First-principles data

At the PBE+D3 level, Sb on the Se site (site 1 of 3) in triclinic Sn4S5Se3 [No. 1] (1 of 6 replaced) (remark: doubtful: it includes the strain energy of another functional's geometry) shows a substitution energy of 1.34 eV.

At the r2SCAN level, Cd substituting for Al (next to 6 Al, 2 Ta and 4 Ti) in TiTaAl2 [P2/m] (1 in 18) shows a substitution energy of 0.97 eV.

At the PBEsol level, Si on the As site in CuPt-ordered Ga2AsSb [No. 160] (1 of 7 replaced) shows a substitution energy of 0.88 eV.

According to optB88-vdW, Cd on the Al site (site 3 of 4) in trigonal Al4Se3S [No. 156] (1 of 16 replaced) (remark: doubtful: it includes the strain energy of another functional's geometry) has a substitution energy of 1.62 eV.